Computed values

ZrGeSi2O8 (C2/m, #12), P = 4 GPa | DFT-PBEsol | mean electron effective mass 0.89 m_e
zirconium tungsten nitride (ZrWN2) (P-3m1, #164) | SevenNet-l3i5 (machine-learned potential) | elastic constant C44 102.9 GPa | Poisson's ratio (Hill average) 0.350 | longitudinal speed of sound in a polycrystal 6.539 km/s | transverse speed of sound in a polycrystal 3.139 km/s | elastic Debye temperature 466.4 K
Sn4Ge5C (R3m, #160) | DFT-PBE | density of states within about 0.2 eV of the Fermi level 0.193 states/eV per atom
chromium nickel telluride (Cr5NiTe6) (P-3m1, #164) | PET-OMat-S (machine-learned potential) | bulk modulus 49 GPa